Simulation summary

Crystal, Space group, System, Method, Remark, Result
Fe2CoGa, F-43m, -, r²SCAN, -, density of states within about 0.2 eV of the Fermi level 0.744 states/eV per atom; mean Fermi velocity 3.633 10⁵ m/s; spin polarisation near the Fermi level -53.68 %; largest spin moment on one atom 2.785 μB
IrNiSn4, P4/mmm, -, SevenNet-0 (machine-learned potential), -, formation energy -0.27 eV/atom
monoclinic InGaAl2N3Sb, "Pm, no. 6", lattice fixed to that of InGaAl2N3As, GGA-PBEsol, -, mean distance to the nearest neighbour 2.037 Å; mean distance from the Sb site to its 4 nearest neighbours 2.555 Å
BaMg2P2, I4/mmm, -, r²SCAN, -, shear modulus (Hill average) 25.88 GPa; Young's modulus (Hill average) 65.98 GPa; elastic constant C11 119.8 GPa; elastic constant C12 11.00 GPa; elastic constant C13 25.08 GPa
Pb3Ge3Si2, Pmm2, on the lattice of Sn3Ge3Si2, HSE, -, calculated band gap 0.00 eV
orthorhombic Ba2CuNiGe6, "Amm2, no. 38", external pressure of 8 GPa, SG4, -, calculated band gap 0.00 eV
monoclinic Sr2Hf3O8, "C2/m, no. 12", -, MACE-MPA-0 (machine-learned potential), without LO-TO splitting, highest zone-center phonon frequency 618 cm-1
tetragonal PtPd3, "I4/mmm, no. 139", -, r²SCAN, -, formation energy -0.02 eV/atom